Formula & System & Theory & Remark & Absolute height of the 1st of 3 peaks in the oxygen K-edge absorption spectrum [Mb] & Cross section at the 2nd of 3 maxima in the O K-edge NEXAFS [Mb] & O K-edge XAS peak height (absolute cross section, 3rd of 3 peaks) [Mb] \\
\hline
amorphous InGaZnO4 & O atom (neighbours Ga at 1.97 Å (which has 5 O), In at 2.07 Å (5 O), In at 2.08 Å (5 O)), defect-free, quenched sample 2, 1 eV broadening, energy scale calibrated to ZnO's measured peak & r²SCAN with a full core hole & not checked against measurements; a learned potential made the glass & 0.83 & 0.62 & 0.41 \\
amorphous oxide with a metal composition of In:Ga:Zn = 4:2:3 & O atom (neighbours Ga at 1.81 Å (which has 4 O), Zn at 1.92 Å (4 O), In at 2.23 Å (5 O); 3.45 Å from the defect) at an O vacancy (charge 0; the missing O was bonded to 2 In and 2 Zn; nearest metals In at 1.7 Å, In at 2.2 Å, Zn at 2.2 Å, Zn at 2.6 Å and In at 3.4 Å), convolved with a 1 eV broadening function, energies calibrated on the observed peak of ZnO & r²SCAN with half a core hole & not checked against measurements; a learned potential made the glass & 1.38 & 0.51 & 0.49 \\